| Compound | Symmetry | Method | Result |
|---|---|---|---|
| GaB3N3As | P3m1 | r²SCAN | bulk modulus B 219 GPa |
| InSbSe2 | P4/mmm | RPA@r²SCAN | E_f -0.26 eV/atom |
| Mg5Lu | P4/mmm | PET-MAD-S 1.6 (machine-learned potential) | second-order elastic constant C44 44.52 GPa; isotropic Poisson ratio (VRH) 0.304; polycrystalline longitudinal elastic wave velocity v_l 4.303 km/s; S-wave velocity of the polycrystalline material 2.284 km/s; Debye temperature from elastic constants 264.8 K |
| Ag-Pd-Sn compound Ag2Pd3Sn | C2/m | GGA-PBEsol | cell volume per atom 16.0 Å^3/atom |